{"compound": "CaScTiPt2", "space_group": "I-4m2", "system": "(100) slab, 13.1 Å slab", "method": "DFT (r2SCAN)", "mean distance to the nearest neighbour [Å]": 2.676, "distance between the film's outermost nuclei [Å]": 11.22, "shortest distance between two atoms [Å]": 2.446}
{"compound": "HfAuIn", "space_group": "P-6m2", "system": "(11-20) slab, 4.7 Å slab", "method": "DFT (r2SCAN)", "mean distance to the nearest neighbour [Å]": 2.894, "distance between the film's outermost nuclei [Å]": 3.288, "shortest distance between two atoms [Å]": 2.884}
{"compound": "Sc4HfRu", "space_group": "P4/mmm", "system": "(110) slab, 9.0 Å slab", "method": "DFT (r2SCAN)", "mean distance to the nearest neighbour [Å]": 2.825, "distance between the film's outermost nuclei [Å]": 6.854, "shortest distance between two atoms [Å]": 2.594}
{"compound": "Ta2Ni3", "space_group": "P4/nmm", "system": "(100) slab, 9.4 Å slab", "method": "DFT (r2SCAN)", "mean distance to the nearest neighbour [Å]": 2.499, "distance between the film's outermost nuclei [Å]": 7.688, "shortest distance between two atoms [Å]": 2.454}
{"compound": "V2SnO6", "space_group": "P-31m", "system": "(11-20) surface, 4.9 Å film", "method": "DFT (r2SCAN)", "mean distance to the nearest neighbour [Å]": 1.770, "distance between the film's outermost nuclei [Å]": 4.464, "shortest distance between two atoms [Å]": 1.660}
{"compound": "CoNi2Zn", "space_group": "P4/mmm", "system": "(110) slab, 3.6 Å slab", "method": "DFT (r2SCAN)", "mean distance to the nearest neighbour [Å]": 2.399, "distance between the film's outermost nuclei [Å]": 2.116, "shortest distance between two atoms [Å]": 2.365}
{"compound": "CaZnGa3", "system": "(100)-oriented film, ca. 8 Å thick, outermost calcium exchanged for strontium", "method": "DFT (PBEsol)", "mean distance to the nearest neighbour [Å]": 2.676, "height between the outermost atoms [Å]": 6.658, "distance from a replaced site to the nearest atom of the rest of the film [Å]": 3.274}
{"compound": "Ca3VN3", "space_group": "Cmcm", "system": "(001) slab, 10.0 Å slab", "method": "hybrid DFT (HSE06)", "mean distance to the nearest neighbour [Å]": 2.058, "distance between the film's outermost nuclei [Å]": 7.572, "shortest distance between two atoms [Å]": 1.788}
{"compound": "wolframite-type scandium niobate", "space_group": "P2/c", "system": "(010) slab, 11.3 Å slab", "method": "hybrid DFT (HSE06)", "mean distance to the nearest neighbour [Å]": 1.912, "distance between the film's outermost nuclei [Å]": 10.05, "shortest distance between two atoms [Å]": 1.839}
{"compound": "CaZnGe", "space_group": "P-62m", "system": "(10-10) slab, 11.9 Å slab", "method": "DFT (r2SCAN)", "mean distance to the nearest neighbour [Å]": 2.726, "distance between the film's outermost nuclei [Å]": 11.27, "shortest distance between two atoms [Å]": 2.557}
{"compound": "Ni3CuAl2", "space_group": "P4/mmm", "system": "(110) slab, 4.1 Å slab", "method": "DFT (r2SCAN)", "mean distance to the nearest neighbour [Å]": 2.406, "distance between the film's outermost nuclei [Å]": 2.344, "shortest distance between two atoms [Å]": 2.387}
{"compound": "Lu2BiO2", "space_group": "I4/mmm", "system": "(101) surface, 7.2 Å film", "method": "DFT (r2SCAN)", "mean distance to the nearest neighbour [Å]": 2.333, "distance between the film's outermost nuclei [Å]": 5.799, "shortest distance between two atoms [Å]": 2.058}
{"compound": "ZrTaSi", "system": "(001) film, about 7 Å thick (on the ordered crystal's own axes), with Nb for the outermost Zr", "method": "DFT (PBEsol)", "mean distance to the nearest neighbour [Å]": 2.702, "height between the outermost atoms [Å]": 4.452, "distance from a replaced site to the nearest atom of the rest of the film [Å]": 2.705}
{"compound": "zirconium disulfide", "space_group": "P21/m", "system": "(100) slab, 14.4 Å slab", "method": "hybrid DFT (HSE06)", "mean distance to the nearest neighbour [Å]": 2.549, "distance between the film's outermost nuclei [Å]": 12.46, "shortest distance between two atoms [Å]": 2.481}
{"compound": "Ca3AuSn3Ge2", "space_group": "P-62m", "system": "(10-10) slab, 19.6 Å slab", "method": "DFT (r2SCAN)", "mean distance to the nearest neighbour [Å]": 2.908, "distance between the film's outermost nuclei [Å]": 18.04, "shortest distance between two atoms [Å]": 2.760}
{"compound": "HfZr5N5", "space_group": "C2/m", "system": "(100) slab, 9.6 Å slab", "method": "DFT (r2SCAN)", "mean distance to the nearest neighbour [Å]": 2.192, "distance between the film's outermost nuclei [Å]": 8.158, "shortest distance between two atoms [Å]": 2.116}